O vacancy near the interface of HfO2/SiO2 on Si(001) (model 2), amorphous SiO2 at its second interface with HfO2 (interface 3), 1.0 Å into the SiO2, Si coordination 2; HISS (remark: one site in one model; shallow levels aren't counted); stable charge across the gap of Si: 0.00 e
O vacancy with added H and OH near the interface of SiO2 on Si(001) (model 3), d_int = 0.3 Å (in Si, from interface #1); HSE06 (remark: one site in one model; shallow levels aren't counted; a lower structure may be missing); stable charge across the gap of Si: 0.00 e
Si4O5N2/Si(001) interface, Si dangling bond (backed by three Si, a model of the Pb1 centre) with added Br near the interface, d_int = 1.1 Å (in Si, from interface #2); r2SCAN (remark: one site in one model; shallow levels aren't counted; a lower structure may be missing); stable charge across the gap of Si: 0.00 e
Si dangling bond (backed by two N and one O) with an added OH near the Si2N2O/Si(001) interface, at a depth of 3.4 Å in amorphous Si2N2O from interface 2; HISS (remark: one site in one model; shallow levels aren't counted; a lower structure may be missing; the passivant also bonds to other atoms); stable charge across the gap of Si: 0.00 e